DFT results

ordered Cd0.625Hg0.375S in P3m1, No. 156, -3% biaxial strain in the (0001) plane, other dimensions held; PET-MAD-S 1.6+D3(BJ) (machine-learned potential); energy relative to the unstrained cell: 20.12 meV/atom; mean in-plane stress, positive in tension: -4.485 GPa
Nb3Co in Pm-3n, No. 223; PBEsol; volume: 16 Å³ per atom
CdMgSSe in R3m, No. 160, +1.5% biaxial strain in the (0001) plane, other dimensions held; r2SCAN; static permittivity: 8
Na2TaBiO6 in R3, No. 146, +1.6% biaxial strain in the (10-10) plane, other dimensions held; PBEsol; static permittivity: 66
Ba4In2AlGaO10 in Imm2; DSH; computed band gap: 4.5 eV
TaWS2Se2 in P3m1; TASK; density of states within about 0.2 eV of the Fermi level: 0.391 states/eV per atom
Sc2ZrGa in P4/mmm; r2SCAN; resistivity at 300 K: 46 μΩ cm
ZrCu2Ge in Fm-3m; HSE06 (remark: without LO-TO splitting); top optical phonon: 198 cm⁻¹
ZrCuIn in F-43m, No. 216; HSE06; lowest optical phonon at the zone centre (negative if imaginary): 174.5 cm⁻¹
RuNiCu in P4mm; PBEsol+SOC; net moment: 0.1 μB per atom
FrBrCl in C2/m, No. 12, at 2 GPa; DD-r2SCANH; computed band gap: 4.2 eV
Nb2MoPt in P4/mmm; MACE-MPA-0 (machine-learned potential); elastic constant C44: 56.79 GPa; Poisson's ratio (Hill average): 0.367; longitudinal speed of sound in a polycrystal: 4.992 km/s; transverse speed of sound in a polycrystal: 2.287 km/s; elastic Debye temperature: 299.8 K
Li2CS3 in P2_1/m, No. 11; HSE06+D3(BJ); volume: 18 Å³ per atom
Ba2RuAlO6 in Fm-3m, +1.5% shear strain between [110] and [001]; LDA (remark: not the ground state); net moment: 0.2 μB per atom
YScO4 in Cm, No. 8, -1% biaxial strain in the (010) plane; r2SCAN; lattice constant a: 6.620 Å; lattice constant b: 3.600 Å; lattice constant c: 5.885 Å; density: 4.711 g/cm³; mean distance to the nearest neighbour: 1.911 Å; shortest distance from Y to its first shell of neighbours: 2.201 Å
GaB2N2P in I-4m2, +1.2% biaxial strain in the (001) plane; PBEsol; strain normal to the (001) plane: -0.788 %